First-principles data

AlIn3N2PAs (space group Cm) / GGA-PBEsol / calculated bandgap energy: 0.00 eV
β-SrBr2 (space group Fm-3m) / DFT-LDA / calculated bandgap energy: 3.77 eV